Calculated properties

## Co-Cu-Ga compound Co$_{4}$CuGa$_{5}$ (P4/mmm), (110) surface plane, 6.0 Å thin film
r2SCAN results
remark: doubtful
magnetic moment: 0.37 μB per atom

## HfNi2Si2 (I4/mmm), Mn substituting for Si, 1 in 10
HSE06 results
remark: doubtful
substitution energy: 2.53 eV

## calcium manganese nitride Ca$_{3}$MnN$_{3}$ (Cmcm)
PBEsol+DMFT results
largest lasting moment of a d shell in the paramagnet: 2.033 μB
largest instantaneous moment of a d shell: 2.477 μB

## potassium indium bromide K$_{3}$In$_{2}$Br$_{5}$ (I4/mmm)
r2SCAN results
volume: 36.2 Å³ per atom

## Ca-Pd-In compound CaPdIn$_{5}$ (P4/mmm), $\mathrm{In_{Ca}}^{0}$ defect, 28 atoms per supercell
r2SCAN results
mean outward shift of the defect site's first shell of neighbours: -0.016 Å
largest shift of a host atom: 0.093 Å

## TiZrCN (R3m), $\mathrm{Se_{N}}$ defect, 1/7 substitution
SevenNet-0 (machine-learned potential) results
substitution energy: 2.76 eV

## Ga$_{3}$PAs$_{2}$ (110) (C222$_{1}$), 10.6 Å thin film
WC results
electron affinity: 3.96 eV

## Fe2IrRh6 (C2/m), (001) surface, 19.3 Å film
r2SCAN results
mean distance to the nearest neighbour: 2.626 Å
distance between the film's outermost nuclei: 17.42 Å
shortest distance between two atoms: 2.586 Å

## Mo-Rh-Al compound MoRh$_{3}$Al$_{2}$ (P4/mmm), (110) surface plane, 6.1 Å thin film
HSE06 results
work function: 4.66 eV

## ZrSnS2Te2 (P-3m1), neutral S-on-Sn antisite, 24-atom cell
rev-vdW-DF2 results
density of states within about 0.4 eV of the Fermi level: 0.440 states/eV per atom

## Ni-Au compound NiAu$_{7}$ (Fm-3m), $\mathrm{In_{Au}}$ defect (next to 10 Au and 2 Ni), 1/28 substitution
r2SCAN results
density of states within about 0.4 eV of the Fermi level: 0.398 states/eV per atom

## chromium diphosphide (CrP$_{2}$), (100)-oriented film, ca. 7 Å thick
PBEsol+SOC results
work function: 4.70 eV

## thorium mononitride (ThN), (001)-oriented film, thickness of about 13 Å, with substitution of the outermost Th by Zr
PBEsol results
mean distance to the nearest neighbour: 2.309 Å
height between the outermost atoms: 9.819 Å
distance from a replaced site to the nearest atom of the rest of the film: 2.112 Å

## calcium zinc oxide CaZnO$_{2}$ (P3$_{1}$21), (10-10) surface plane, 15.7 Å thin film
r2SCAN results
computed band gap: 2.67 eV

## Ba-Ga-Al compound BaGa$_{3}$Al$_{4}$ (P4/mmm)
optB88-vdW results
remark: doubtful
density of states within about 0.4 eV of the Fermi level: 0.261 states/eV per atom

## Ga$_{2}$Al$_{2}$NP$_{3}$ (Cm)
HSE06 results
formation energy: -0.59 eV per atom

## ordered MgS$_{0.25}$Te$_{0.75}$ (Pmn2$_{1}$), $\mathrm{Sb_{Mg}}$ defect (site 3 of 3), 1/16 substitution
PBEsol results
net spin moment of the cell: 1 μB
largest spin moment on one atom: 0.335 μB

## Mo-Rh-Pt compound MoRh$_{4}$Pt$_{4}$ (I4/mmm), (100) surface plane, 4.1 Å thin film
MACE-MPA-0 (machine-learned potential) results
surface energy: 2.16 J/m²

## lanthanum diselenide (LaSe$_{2}$) (C2/m), $\mathrm{As_{Se}}$ defect (next to 4 La and 1 Se), 1/16 substitution
r2SCAN results
change in volume per atom: 0.429 %

## Rb2LiAlH6 (Fm-3m), (110) surface, 5.6 Å film
LDA results
electron affinity: 1.81 eV

## Hf3Ti3C2N4 (P3m1), Zr substituting for Hf (site 3 of 3), 1 in 12
PBEsol results
density of states within about 0.4 eV of the Fermi level: 0.313 states/eV per atom

## ordered Sn$_{0.25}$Ge$_{0.75}$Se$_{0.75}$Te$_{0.25}$ (R3m)
PBEsol results
formation energy: -0.24 eV per atom

## cadmium tin sulfide Cd$_{4}$SnS$_{5}$ (I4/mmm), (110) surface plane, 10.9 Å thin film
HSE06 results
ionization energy: 4.79 eV

## copper aluminum telluride (CuAlTe$_{2}$) (I-42d), $\mathrm{Ta_{Al}}$ defect, 1/8 substitution
PBEsol results
substitution energy: 2.77 eV

## 2H-zinc(II) selenide, $\mathrm{W_{Zn}}$ defect, 1/18 substitution
HSE06 results
remark: doubtful
computed widest gap near the Fermi level: 0.626 eV
experiment: undoped ZnSe (wurtzite, P63mc): band gap = 2.8 eV

## TiSiGe (001) (P2/c), 4.2 Å thin film
PET-MAD-S 1.6 (machine-learned potential) results
surface energy: 1.82 J/m²

## Ca3IrAl3Si2, (10-10) film, about 12 Å thick (on the ordered crystal's own axes), with Ba for the outermost Ca
PBEsol results
density of states within about 0.2 eV of the Fermi level: 0.620 states/eV per atom

## Ta-W compound Ta$_{3}$W$_{5}$ (Im-3m), $\mathrm{N_{i}}^{0}$ defect, supercell size: 32 atoms, chemical potential limit: W-rich
r2SCAN results
formation energy: -0.62 eV

## modified spinel magnesium orthosilicate
sX-LDA results
computed widest gap near the Fermi level: 6.319 eV
computed gap between filled and empty levels: 6.319 eV
experiment: Mg2SiO4 (forsterite, Pnma): band gap = 8.8 eV

## Co-Ga-Al compound CoGa$_{2}$Al$_{6}$ (P-62m), (10-10) surface plane, 17.8 Å thin film
OFR2 results
remark: doubtful: it includes the strain energy of another functional's geometry
surface energy: 0.98 J/m²

## V$_{3}$Te$_{4}$Se$_{2}$ (Cm)
r2SCAN+D3(BJ) results
density of states within about 0.4 eV of the Fermi level: 0.585 states/eV per atom
energy of mixing from VTe2 and VSe2 in the C2/m structure: 7.901 meV/atom

## Be$_{4}$SiC$_{3}$N$_{8}$ (C2)
PBEsol results
formation energy: -0.70 eV per atom